InGa5Sb3Bi3 [Pmm2, orthorhombic]
functional: BEEF-vdW
remark: doubtful: it includes the strain energy of another functional's geometry
E_form: 0.0 eV/atom

HfMo3S4Te2Se2 [Cm, monoclinic]
functional: MS1
remark: doubtful: it includes the strain energy of another functional's geometry
E_form: -0.7 eV/atom

Tb2Co2Al(100) slab [Immm, orthorhombic], 8.1 Å slab
functional: PBEsol
work function: 3.4 eV

CdI2-type SiS2 [P-3m1], Mn substituting for Si, 1 in 9
functional: HSE06
calculated max. energy gap near EF: 1.835 eV
calculated E_LUMO − E_HOMO: 1.835 eV
total spin moment per cell: 3 μB
maximum site-projected spin moment: 3.390 μB